{"formula": "3C-SiC", "case": "chlorine at the carbon position (ClC), charge +3, no free-carrier scattering, 1e20 defects/cm³", "xc": "HSE06 (partly with r2SCAN force constants) + T-matrix and Boltzmann transport", "remark": "the same calculation in r2SCAN missed its lab check on dopants that give free carriers; the defect's scattering is probably a little low; may not be converged in the phonon mesh; from a small supercell, whose images affect the defect strongly", "lattice contribution to the thermal conductivity at 200 K [W/(m·K)]": 410, "lattice contribution to the thermal conductivity at 400 K [W/(m·K)]": 202, "lattice contribution to the thermal conductivity at 600 K [W/(m·K)]": 140}